First-principles data

SrZr2VN5 [P63/mmc] was studied in r2SCAN, where its volume per atom equals 12.7 Å³ per atom.

MnPd2F6 [P42/mnm] was studied in r2SCAN+U, where its maximal altermagnetic spin-splitting energy equals 0.28 eV, its mean altermagnetic band splitting equals 0.038 eV and its stabilization energy of the best altermagnetic state over the best non-altermagnetic state equals 6.8 meV per magnetic atom.

Within r2SCAN+rVV10, CaGeTe2 [Pm] is found to have a mass of tellurium liberated in step 1 relative to initial sample mass of 34.7 %.

TaRu16Si15 [Pmmm] was studied in r2SCAN, where its compression modulus equals 278 GPa.

Within r2SCAN, Ir2MnSi [I4/mmm] is found to have a volume per atom of 13.4 Å³ per atom.

HfZrCo4Si2 [P3m1] was studied in r2SCAN, where its E_f equals -0.59 eV per atom.

BaZn2S3 [Pca21] was studied in r2SCAN, where its volume per atom equals 24.5 Å³ per atom.

Within r2SCAN+rVV10, Pd2O(SO4) [P2/m] is found to have a theoretical density of 5.48 g cm⁻³, a decomposition energy ΔEd (compound minus competing phases) of 27 meV atom⁻¹, an atomisation energy per atom of 4.23 eV per atom and a D(EF) of 0.05 per eV per atom.

CoPd2ZrO6 [C2/m] was studied in r2SCAN+U (remark: the magnetic order is undecided), where its maximum local magnetic moment equals 2.58 Bohr magnetons, its net magnetization equals 0.00 T, its magnitude of the spin polarization at the Fermi level equals 0.00 % and its energy advantage of parallel spin alignment over the best alternative arrangement equals -3 meV per magnetic atom.

CoSnO3 [R3c] was studied in r2SCAN+U, where its volume per atom equals 11.3 Å³ per atom.

V2MoO8 [Pmmn] was studied in HSE06, where its calculated minimum direct band gap equals 2.61 eV.

Within PBEsol, the (20-25) surface of Zr2Nb4Mn7 [R-3m] (no spin) is found to have a work function Φ of 4.31 eV.

Ba(IO3)2 [P-3] was studied in HSE06, where its calculated band gap equals 5.44 eV.

Within r2SCAN+rVV10, PdC [P3] is found to have a volume per atom of 11.9 Å³ per atom.

Within HSE06, RbNaCoMnSe3 [C2/m] is found to have a maximum local magnetic moment of 4.30 Bohr magnetons, a net magnetization of 0.00 T and an energy advantage of parallel spin alignment over the best alternative arrangement of -109 meV per magnetic atom.

Within PBEsol, Y2V2Ge2C [I4/mmm] is found to have a maximum local magnetic moment of 0.30 Bohr magnetons, a net magnetization of 0.00 T, a magnitude of the spin polarization at the Fermi level of 0.00 % and an energy advantage of parallel spin alignment over the best alternative arrangement of -5 meV per magnetic atom.

CeMnCl6 [P2/c] was studied in r2SCAN+U, where its total magnetic moment per atom equals 0.00 μB per atom.

The (100) surface of ZrMnNi [Amm2] was studied in r2SCAN, where its surface energy σ equals 1.91 J/m2.

Within r2SCAN, SrAlO2F [P21/m] is found to have a volume per atom of 12.7 Å³ per atom.

BaCaPtAs2 [Cmcm] was studied in r2SCAN, where its volume per atom equals 25.5 Å³ per atom.

Hf3V6MnAl2 [P3m1] was studied in r2SCAN (remark: the magnetic order is undecided), where its total magnetic moment per atom equals 0.02 μB per atom.

Zr2MnRu [Fm-3m] was studied in r2SCAN, where its volume per atom equals 17.8 Å³ per atom.

The (101) surface of Be2Nb2O7 [P-1] was studied in PBEsol, where its surface energy σ equals 0.77 J/m2.

Within r2SCAN, SrMgZr2N4 [R-3m] is found to have an E_f of -1.56 eV per atom.

The (110) surface of Y2CoN2 [I4/mmm] was studied in PBEsol, where its surface energy σ equals 1.22 J/m2.

Within r2SCAN, BaZnSb2O5 [C2/c] is found to have a theoretical density of 5.22 g cm⁻³, a decomposition energy ΔEd (compound minus competing phases) of 37 meV atom⁻¹ and an atomisation energy per atom of 4.40 eV per atom.

Mn2VTe5 [Cc] was studied in r2SCAN+rVV10, where its theoretical density equals 6.38 g cm⁻³, its decomposition energy ΔEd (compound minus competing phases) equals 27 meV atom⁻¹, its atomisation energy per atom equals 3.52 eV per atom and its D(EF) equals 0.03 per eV per atom.

Within r2SCAN, ScGa4N5 [Pmn21] is found to have a theoretical density of 5.67 g cm⁻³, a decomposition energy ΔEd (compound minus competing phases) of 61 meV atom⁻¹ and an atomisation energy per atom of 4.83 eV per atom.

CuPtSe2 [C2/m] was studied in r2SCAN+rVV10, where its theoretical density equals 8.71 g cm⁻³, its decomposition energy ΔEd (compound minus competing phases) equals 173 meV atom⁻¹ and its atomisation energy per atom equals 4.08 eV per atom.

Within r2SCAN+U, by a search for non-collinear orders, MnFe3Sc4O12 [P31m] is found to have a total magnetic moment allowing for noncollinear order of 0.00 μB per formula unit.

Zn3MoO6 [C2] was studied in r2SCAN, where its theoretical density equals 5.59 g cm⁻³, its decomposition energy ΔEd (compound minus competing phases) equals 83 meV atom⁻¹ and its atomisation energy per atom equals 4.47 eV per atom.

Within r2SCAN, LiMgMn3Si8B48 [Pm] is found to have a compression modulus of 175 GPa.